Within PBEsol, the (11-20) surface plane of hexagonal CaYRh4Sn2 in P-6m2 (4.4-Å-thick slab) is found to have a work function of 3.83 eV.
A neutral Ti-on-Ta antisite (Ti_{Ta}) in tetragonal Ti2Ta2Co in I4/mmm (periodic cell with 25 atoms) was studied in SOGGA (remark: doubtful), where its net spin moment of the cell equals 1.139 μB.
monoclinic Zr3Cr2N5 in C2/m was studied in PBEsol, where its volume equals 10.5 Å³ per atom.
Within HSE06, the (10-11) surface plane of rhombohedral La4ZnAl2 in R-3m (4.5-Å-thick slab) (remark: doubtful: it includes the strain energy of another functional's geometry) is found to have a surface energy of 0.94 J/m².